First-principles data

Q: What does r2SCAN give for Ca2BiMnO6 [Cmc21]?
A: The mass density is 5.04 g/cc, the ΔE vs. competing phases is -2 meV atom⁻¹ and the cohesive energy Ec is 5.00 eV/atom.